First-principles data

Ca<sub>2</sub>LaYGa<sub>4</sub>Si<sub>2</sub>Ge<sub>2</sub> [C2/m]
functional: r2SCAN
remark: doubtful
a-axis length: 19.48 Å
average distance between Si and its 3 nearest neighbours: 2.430 Å

brownmillerite Ca<sub>2</sub>Al<sub>2</sub>O<sub>5</sub>, silver-on-aluminum substitution (6-fold site), dopant: Ag, 12.5%
functional: HSE06
a-axis length: 14.49 Å
lattice constant b: 5.481 Å
unit-cell parameter c: 5.272 Å
average distance from the impurity site to the 6 nearest atoms: 2.171 Å
relative change in volume per atom: 3.099 %